Pd3/Co(0001), lowest-energy isomer identified, without surface reaction / RPBE (remark: the same calculation in r2SCAN+rVV10 missed its lab check) / energy gain per atom on clustering of isolated adatoms (positive if clustering is favourable) 0.17 eV / energy to remove one atom from the cluster as an isolated adatom 0.32 eV / per-atom atomisation energy of the adsorbed cluster into gas-phase atoms, leaving the clean slab 3.01 eV
the gas-phase dissociation Co(NH2)(chd) → Co(NH2) + chd, chd: 1,3-cyclohexadiene / ωB97M-V//ωB97X-D3(BJ) (remark: not checked against measurements; a ground state's spin is unsure; spin-contaminated) / bond dissociation energy at 0 K 1.70 eV
monoclinic hafnium(IV) oxide, rhenium at the hafnium position (ReHf), spin-polarized, total moment 1 μB at charge state +2 and 2 μB at charge state +1 / HSE06 (remark: such energies were too low in their lab check) / vertical emission energy for radiative electron capture at charge state +2 2.86 eV / E_opt (vertical), electron photoionization to the conduction band from charge +1 4.82 eV
diamond cubic Si (space group Fd-3m), interstitial Co, charge +1, spin 1, about Td symmetry, nucleus: Si with 4 Si at 2.35 to 2.36 Å, 4.73 Å from the atom with the most spin, mean of 4 alike / DD-PBE0 on HSE06 geometries (remark: the isotropic part lacks core polarization) / Si-29 contact hyperfine constant 0.56 MHz / anisotropic HF interaction constant b for ²⁹Si (defined by A∥ = a + 2b) -0.14 MHz
bare α-Al2O3(0001), surface Al atom (bonded to 3 O, and to C of the adsorbate; 0.7 Å above the adsorbate-free surface's top heavy atom) beside reacted SiMe3(OMe) (split into C3H9OSi (on Al and O) and CH3 (on Al)), coverage 0.73 per nm² / r²SCAN+rVV10 (remark: other products may be lower) / minimum bond distance r_min(Al–O) 1.73 Å / maximum bond distance r_max(Al–O) 1.94 Å / surface–adsorbate Al–C bond length 1.97 Å
the gas-phase dissociation SiCpMe2⁻ → SiCpMe⁻ (rearranged) + CH3 / ωB97M-V//ωB97X-D3(BJ) (remark: not checked against measurements) / 0 K dissociation energy 3.16 eV
C (space group Fd-3m), S on C's site next to interstitial H, charge +1, atom: C with 3 C at 1.51 to 1.56 Å and 1 S at 1.71 Å, 1.7 Å from the defect / r²SCAN ΔSCF (remark: such values missed their lab check) / EB(C 1s) − EB(C 1s, perfect crystal) 0.97 eV / initial-state C 1s binding-energy shift with respect to the pristine crystal 1.22 eV / final-state contribution to the C 1s core-level shift relative to the perfect crystal -0.25 eV
low quartz (silicon(IV) oxide), rhenium at the silicon position (ReSi), most stable configuration of each charge state / r2SCAN (remark: not checked against measurements) / relaxation volume ΔV_rel of the 0 charge state 13.4 Å^3
the gas-phase reaction AlMe2(NH2) → AlMe2 + NH2 / a collision-limit estimate on ωB97M-V//PBE0-D3(BJ) (remark: not checked against measurements) / upper-limit estimate of log10(k∞ / s⁻¹) at T = 200 °C -33.1 / upper-limit estimate of log10(k∞ / s⁻¹) at T = 300 °C -24.1 / upper-limit estimate of log10(k∞ / s⁻¹) at T = 400 °C -17.8
reaction [YCl(H₂O)₇]²⁺(aq) + Cl⁻(aq) ⇌ [YCl₂(H₂O)₆]⁺(aq) + H₂O / LC-ωPBE-D3(BJ)/SMD//B3LYP-D4 with no outer waters (remark: the same calculation in ωB97M-V/SMD missed its lab check; the method's mean absolute error on like measurements is 8.8 log units) / log10 of the association constant at 25 °C 5.5
non-crystalline InGaZnO₄ with 6.9 surface OH per nm², reaction O-H* + O-ZnEt* → (O)2Zn* + C2H6 (later ligand exchange; following O-H* + ZnEt2 → O-ZnEt* + C2H6; the grafted Zn is bonded to two O of the surface), in-plane supercell area 1.16 nm² / ωB97M-V//r²SCAN+rVV10 (remark: not checked against measurements; may be largely strain; one patch of a glass that a learned potential made) / reaction energy ΔEr to the isolated products 1.26 eV / ΔE_rxn (adsorbed products, before desorption) 0.90 eV / product desorption energy 0.36 eV
bimolecular gas-phase addition step H₂ + OsO₄ → OsH(O)₃(OH) / ωB97X-D3(BJ) (remark: a species has a lower, rearranged form) / cleaved H-H bond distance in the product 2.86 Å / Mayer BO of the ruptured H-H bond at the product geometry 0.00 / Os–H internuclear separation for the product's new bond 1.65 Å / Os–H Mayer bond order in the product (new bond) 0.82 / H–O internuclear separation for the product's new bond 0.98 Å / H–O Mayer bond order in the product (new bond) 0.94